Calculated properties

tetragonal AgAlCuTi (P4mm, tetragonal) by MACE-MPA-0 (machine-learned potential) → volume 15.3 Å³/atom
LiCu (P4/mmm) by DFT (PBEsol) → density of states within about 0.4 eV of the Fermi level 0.324 states/eV per atom, highest zone-centre vibration of the computed cell 471.3 cm⁻¹
K2NiF4-type barium orthostannate, at 4.5 GPa by DFT-LDA → calculated band gap 2.97 eV
trigonal BMoW (P3m1, trigonal) by DFT (PBEsol) (remark: without LO-TO splitting) → highest zone-center phonon 699 cm-1